First-principles data

* hexagonal BiAgTeSe (P6_3mc): r2SCAN+rVV10 in-plane (ab) electron effective mass 0.12 m0, electron effective mass along [001] 0.92 m0
* monoclinic Pb3Se2Cl2 (C2/m): r2SCAN+rVV10 me*[010] 0.17 m0, me* (⊥ bc) 0.27 m0, electron effective mass along [001] 1.4 m0
* monoclinic SrRa5O6 (C2/m): r2SCAN effective electron mass m*e (∥ [101]) 0.45 m0, me*[010] 0.48 m0, effective electron mass m*e (∥ [10−1]) 0.66 m0
* tetragonal GaZn2PN4 (I-4): r2SCAN in-plane (ab) electron effective mass 0.30 m0, electron effective mass along [001] 0.33 m0